DFT results

Si3GeGa2 (F222) (on the lattice of Si3GeTa2) was studied in r2SCAN, where its mean distance to the nearest neighbour equals 2.525 Å and its mean distance from the Ga site to its 10 nearest neighbours equals 2.851 Å.

Within PBE+D3(BJ), CdSnPSb (R3m) (on the lattice of PbSnPSb) is found to have a mean distance to the nearest neighbour of 2.591 Å and a mean distance from the Cd site to its 3 nearest neighbours of 2.491 Å.

LuYZrTa (Pmm2) (-2.25% biaxial strain in the (001) plane, other dimensions held) was studied in r2SCAN, where its mean distance to the nearest neighbour equals 3.045 Å, its shortest distance from Y to its first shell of neighbours equals 3.138 Å and its longest distance from Y to its first shell of neighbours equals 3.427 Å.

F₆TaZr (I4/mmm) (constrained to the ZrVF₆ lattice) was studied in PBEsol, where its mean distance to the nearest neighbour equals 2.003 Å and its mean distance from the Ta site to its 6 nearest neighbours equals 1.998 Å.